crystal  space group  system  method  result
NaSrPd4Si4  Cmmm  (110) surface  the study of adsorption in the RPA (on RPBE's orbitals and structures)  RPA energy of atop CO relative to its most stable non-atop site -0.08 eV
pyrochlore Mn2In2O7  -  -  r2SCAN+U  highest magnetic moment on any atom 2.68 μB; volume magnetization μ_0M 0.61 T; energy gain of the FM state over the most stable alternative spin configuration 13 meV per magnetic atom
triclinic Ga24RhB7N32  P1  -  DFT-HSE06  formation enthalpy -0.47 eV per atom
trigonal Ti9Cd2Tl2Al2C5  P3m1  -  r2SCAN+rVV10  formation enthalpy -0.67 eV per atom